DFT (PBEsol) run on BaCa5HfO8 [No. 71] finished: bulk modulus = 101 GPa
DFT (PBEsol) run on Al2Ga3P3Se3 [No. 6] finished: bulk modulus = 57 GPa
HSE06 hybrid DFT run on SiGe4C [No. 156] finished: bulk modulus = 93 GPa
HSE06 hybrid DFT run on RhAg4 [No. 87] finished: bulk modulus = 113 GPa